Calculations on Fe at an interstitial site (Fe(i)) in ordered Ga0.25Al0.75P [P-43m] (ordered phase of the alloy) with r²SCAN (remark: a lower state may be missing) yield a local moment on the Fe atom (charge +1, in its PAW sphere) of 2.63 μB and a local moment on the Fe atom (charge 0, in its PAW sphere) of 2.10 μB.